Calculated properties

We ran r2SCAN+rVV10 on r2SCAN geometries on the recoil ejection of H from the surface of initially clean Si(100)-p(2×2) (asymmetric dimers) with 3.4 HBr/nm² added (H recoil perpendicular to and away from the surface, site 0.62 Å below the outermost atom, 1 H–Si surface bond, cell area 1.18 nm², 0 K) (remark: the same calculation in r2SCAN missed its lab check on differences between elements' cohesive energies) and found that its unrelaxed binding energy of H (cost of removal as a neutral atom, all atoms fixed) is 3.53 eV.
When the recoil ejection of HfCl from the surface of chlorine-modified monoclinic HfO2(-111) (formerly bare, O substituted by 2 Cl, 1.5 per nm²) (HfCl (bridging ligands included) kicked normal to and out of the surface, 6 Hf-O, 1 Hf-Cl and 1 Cl-Hf bonds to the surface, Hf lying 2.49 Å below the top atom, 1.31 nm² lateral cell, 0 K) is calculated with HSE06 on r2SCAN geometries (remark: not checked against measurements), the energy required to fully detach neutral HfCl without re-optimisation of either fragment is 21.57 eV.